Simulation summary

reaction cyclo[C(CH2CH3)CH2CH2CHCH]* → EtCpH* + H* on Mo(110), EtCpH: 1-ethylcyclopentadiene by rev-vdW-DF2 (remark: not checked against measurements) -> ΔE of reaction with adsorbates at infinite separation -0.57 eV
H interstitial near the Si(001) interface with Al₂O₃, 7.9 Å into the Si from interface 2, the lower (001) face of Si against Al2O3, bonded to 2 Si at charge +1, bonded to 1 Si at charge -1 by HSE06 (remark: one site in one model; this method missed its lab check) -> effective correlation energy U_eff at charge state 0 -0.10 eV
amorphous oxide with a metal composition of In:Ga:Zn = 1:3:6, In atom (neighbours O at 2.01, 2.12, 2.17, 2.40 and 2.51 Å; nearest metal Zn at 3.13 Å; 2.28 Å from the defect) at an O vacancy (charge +2; the missing O was bonded to 1 In and 2 Zn; nearest metals In at 2.3 Å, Zn at 2.6 Å, Zn at 2.9 Å, Zn at 2.9 Å and Zn at 3.1 Å) by r2SCAN ΔSCF (remark: not checked against measurements; a learned potential made the glass; without the cell's charged background, about 0.2 eV higher per unit of positive charge) -> In 3d binding energy relative to the average for indium in the defect-free film 0.66 eV
bare Si(100) p(2×2) surface with tilted dimers, intact adsorbed InMe3, surface concentration Γ = 0.85 nm⁻² by r2SCAN on r2SCAN+rVV10 geometries (remark: at best metastable, as a reacted form is lower) -> adsorbate-induced VL shift vs. the surface before adsorption 0.35 eV
gas-phase reaction Al(CF3)Cl2 → AlCl2 + CF3 by PBE0-D3(BJ) -> R(Al-C_LG) in the reactant, LG = leaving group 2.014 angstrom, summed Wiberg-Mayer bond order to the departing ligand 0.72, relaxed stretching force constant of the bond being broken 210 N/m, atoms-in-molecules (AIM) charge on the leaving ligand in the reactant -0.76 e, electronic dissociation energy to frozen fragments 322 kJ mol⁻¹
oxidative addition reaction MoCl₄ + CH₃OH → MoH(CH₃O)Cl₄ in the gas phase by ωB97M-V//ωB97X-D3(BJ) -> Eckart tunnelling factor κ for the highest singlet-path TS at 100 °C 2.3, Eckart tunnelling factor κ for the highest singlet-path TS at 200 °C 1.7, Eckart tunnelling factor κ for the highest singlet-path TS at 300 °C 1.4, Eckart tunnelling factor κ for the highest singlet-path TS at 400 °C 1.3
dissociation step *CF₃CO → *CF₃ + *CO on I/Rh(111) with 4.0 I atoms per nm² already on the surface, surface cell area 1.01 nm² by harmonic transition-state theory on optB88-vdW//rev-vdW-DF2 (remark: the same calculation in rev-vdW-DF2 missed its lab check on clean surfaces' barriers) -> log10 of the forward rate coefficient in s⁻¹ at 200 °C -1.6, log10 of the forward rate coefficient in s⁻¹ at 300 °C 1.0, log10 of the forward rate coefficient in s⁻¹ at 400 °C 2.9, log10 of the reverse rate coefficient in s⁻¹ per surface site at 300 °C, for unit coverages of the reacting species -8.1
N on O's site with added H near the interface of amorphous Al2O3 on bixbyite In2O3(001), 2.5 Å into the bixbyite In2O3 from interface 1 by HSE06 (remark: one site in one model; not checked against measurements) -> energy gain on capture of a free H atom (positive if bound) without change of the charge state 0 4.27 eV, Eb vs. free H atom (EF = Ec of bixbyite In₂O₃, > 0 if bound) 3.53 eV
gaseous AsMePh, name: methyl(phenyl)arsenic by ωB97M-V//ωB97X-D3(BJ) (remark: not checked against measurements) -> first adiabatic ionization energy 7.20 eV
the aqueous oxidation of the Ge-Si bond of GeH(SiH3)(OH)-SiH3 (a cluster model of SiGe) by HO2⁻, 3 further explicit waters, etchant at 1 mol/L, multistep oxidation by ωB97M-V/SMD//B3LYP-D4 (remark: this method missed its lab check; ωB97M-V's barriers for Ge and SiGe are far above those from measured etch rates) -> Gibbs energy of activation at 25 °C taken as the largest increase from the reactants or any preceding minimum 34.0 kJ mol⁻¹, log10 of the Eyring rate constant per bond (s⁻¹) at 25 °C and 1 M etchant 6.8, log k2 (Eyring, per bond, k2 in M⁻¹ s⁻¹, 25 °C, infinite dilution) 6.8
the product complex of the gas-phase protolysis Al(CH3)2Cl + HI → Al(CH3)2I + HCl, singlet by ωB97M-V//ωB97X-D3(BJ) (remark: not checked against measurements) -> relative enthalpy ΔH at 298 K (isolated reactants taken as zero) -14.2 kJ mol⁻¹
gas-phase dissociative ionization e⁻ + YH(vinyl)2 → YH(vinyl)⁺ + C2H3 + 2 e⁻ by CCSD(T)//ωB97X-D3(BJ) (remark: not checked against measurements) -> thermochemical threshold Eth(0 K) 9.30 eV
isolated neutral Mo–Mo atom pair, in the lowest electronic state located by scalar-relativistic r2SCAN -> HOMO energy at 0.7 Å -2.74 eV, HOMO energy at 0.8 Å -3.34 eV, HOMO energy at 0.9 Å -3.55 eV, HOMO energy at 1 Å -3.60 eV, HOMO energy at 1.1 Å -3.63 eV, HOMO energy at 1.2 Å -3.67 eV
amorphous Si₃₆F₈O₆₈ representing fluorosilicate glass (SiOF) with 7 at.% F, reaction Si-O + H2O → Si-OH + H-O of one molecule with one Si-O bond, for a single 1.62 Å bond selected for its low transition-state energy, attacked Si coordinated by 1 F and 3 O, leaving O by 2 Si, Si–O–Si angle 135° by r2SCAN on r2SCAN+rVV10 geometries (remark: the same calculation in r2SCAN+rVV10 missed its lab check on reaction energies; the glass is a bond-switching model) -> ΔE_rxn (vs. free molecule + empty glass, negative = favourable) -0.19 eV
hydroxylated monoclinic HfO2(-111), with 2.3 terminal OH and 2.3 bridging OH per nm², surface Hf atom (bonded to 6 O, and to N of the adsorbate; 1.6 Å below the adsorbate-free surface's top heavy atom) beside intact adsorbed (3-aminopropyl)triethoxysilane, coverage 0.76 per nm² by r2SCAN+rVV10 (remark: partly dissociated, with a bond stretched by over 18%; a bond of the surface opens) -> shortest Hf-O bond distance 2.05 angstrom, max. Hf-O bond distance 2.22 angstrom, length of the Hf-N bond to the adsorbed species 2.35 angstrom
PtSn₄ (Ccce, No. 68), r2SCAN-relaxed structure, c < a < b by HSE06 + Boltzmann transport with a constant mean free path (remark: not checked against measurements) -> transverse orbital magnetoresistance ratio averaged over three axes for field times mean free path of 100 T nm 5.5 %, transverse orbital magnetoresistance ratio averaged over three axes for field times mean free path of 1000 T nm 140 %, orbital LMR at B × MFP = 100 T nm (mean of three axes) 1.7 %, orbital LMR at B × MFP = 1000 T nm (mean of three axes) 21 %
CH₃NC(CH₃)NC(ads) → CH₂NC(CH₃)NC(ads) + H(ads) on the Ru(101̄5) surface by optB88-vdW//rev-vdW-DF2 (remark: the same calculation in rev-vdW-DF2 missed its lab check) -> activation energy from the adsorbed reactant 0.51 eV
shorted MIM structure with TaN(001) plates and a (001)-oriented Pca2_1 Hf₀.₅Zr₀.₅O₂ insulator, 8 cation planes thick, ordered alloy, rock-salt TaN strained to fit the film, abrupt single-domain model, polarization counted from cubic fluorite, planes counted from the interface that the polarization points away from by r2SCAN+rVV10 (remark: not checked against measurements; the electrode is strained by up to 6.9%) -> DOS at the Fermi level in cation layer 7 0.022 per eV per cation, DOS at the Fermi level in cation layer 8 0.10 per eV per cation
amorphous oxide with a metal composition of In:Ga:Zn = 4:2:3, Ga atom (bonded to 4 O at 1.83 to 1.87 Å), quenched structure 5, no defects by HSE06 on r2SCAN geometries (remark: such values missed their lab check; a learned potential made the glass) -> nuclear quadrupole coupling constant C_Q of ⁷¹Ga -9.6 MHz
clean W(110), C atom (bonded to 3 H and Si; one of 3 alike) of intact adsorbed SiMe3(NMe2), surface concentration Γ = 0.88 nm⁻² by r2SCAN on r2SCAN+rVV10 geometries -> Bader effective charge of carbon in the ground state -0.66 e
InGaZnO₄ in the amorphous state, O atom (bonded to 2 In and 2 Zn; 3.59 Å from the defect) at an O vacancy holding two H (charge +2; as one H on metal and a hydroxyl; the missing O was bonded to 3 In; nearest metals In at 2.0 Å, In at 2.1 Å, In at 2.3 Å, Zn at 3.1 Å and In at 3.2 Å) by LAK on r2SCAN geometries (remark: such values missed their lab check; a learned potential made the glass) -> ¹⁷O quadrupole coupling constant (C_Q) 1.94 MHz
SnCl₂(OH)⁺ + OH⁻ channel in the electron-impact ion-pair dissociation of gas-phase SnCl₂(OH)₂ by CCSD(T)//ωB97X-D3(BJ) (remark: not checked against measurements) -> thermochemical threshold Eth(0 K) 10.45 eV
Cl(ads) on NiSi(111), Ni/Si-terminated by rev-vdW-DF2 (remark: this method missed its lab check) -> adsorption energy (negative values indicate binding) -3.84 eV, ΔE_form (ref. HCl(g) and H₂(g)) -1.56 eV
rutile TiO2 with 1 Be for Ti and 2 interstitial H in 16 formula units, lowest arrangement found, stress-free, space group P1, the ideal rutile cell's axes a ≤ b, single domain at 0 K and fixed strain by LDA (remark: the same calculation in r2SCAN+rVV10 missed its lab check; the rutile cell is partly reconstructed; the rutile cell can't hold a distortion that may lower it; the cell is polar, so this may be a frozen ferroelectric's response; undoped rutile TiO2 comes out much too soft) -> directionally averaged static relative permittivity εr 113, zero-frequency relative permittivity along a 81.3, b-axis static k value 92.4, static dielectric tensor component εcc 167